{"compound": "A-type Gd2O3", "method": "r²SCAN", "remark": "doubtful: it includes the strain energy of another functional's geometry", "ΔE relative to C2/m [meV/atom]": 10.38}
{"compound": "CoGe", "space_group": "P6_3/mmc", "method": "SevenNet-l3i5 (machine-learned potential)", "ΔE relative to C2/m [meV/atom]": 110.1}
{"compound": "bridgmanite (MgSiO3)", "space_group": "Pnma", "method": "r²SCAN", "remark": "doubtful: it includes the strain energy of another functional's geometry", "ΔE relative to C2/m [meV/atom]": -54.54}
{"compound": "LiAsSe2", "space_group": "P4/mmm", "method": "r²SCAN", "remark": "doubtful: it includes the strain energy of another functional's geometry", "ΔE relative to C2/m [meV/atom]": 105.5}
{"compound": "Ta2O5", "space_group": "C2/m", "system": "started as C2", "method": "GGA-PBE", "ΔE relative to C2/m [meV/atom]": 0.00}
{"compound": "rhombohedral BaBiO3", "space_group": "R-3", "method": "GGA-PBEsol", "ΔE relative to C2/m [meV/atom]": 1.77}
{"compound": "Ga2O3", "space_group": "R3m", "method": "MS2", "remark": "doubtful: it includes the strain energy of another functional's geometry", "ΔE relative to C2/m [meV/atom]": 63.70}
{"compound": "PbSnS2", "space_group": "Pmc2_1", "method": "rev-vdW-DF2", "ΔE relative to C2/m [meV/atom]": -9.37}